DFT results

1. delta′-Ti2N, C_N, 25% C doping: PBE DOS within ~0.4 eV of EF 0.508 states/eV per atom
2. C3 Ge1 Si3 Sn1 (space group No. 156), neutral Sn_Ge, 32-atom supercell, referenced to the pure elements: RPBE (remark: doubtful: it includes the strain energy of another functional's geometry) formation enthalpy 1.63 eV